First-principles data

Task: estimate the DFT-r2SCAN result for SiC (P6_3mc, hexagonal) (WZ, (0001)[2-1-10] shear loading, other σij = 0).
Answer: Si-C bond length (most elongated bond of this type) under a shear strain of 17.5% 1.942 Å, Si-C bond length (most elongated bond of this type) under a shear strain of 21% 1.955 Å, Si-C bond length (most elongated bond of this type) under a shear strain of 24.5% 1.968 Å, Si-C bond length (most elongated bond of this type) under a shear strain of 28% 1.980 Å, Si-C bond length (most elongated bond of this type) under a shear strain of 31.5% 1.988 Å and Si-C bond length (most elongated bond of this type) under a shear strain of 35% 1.995 Å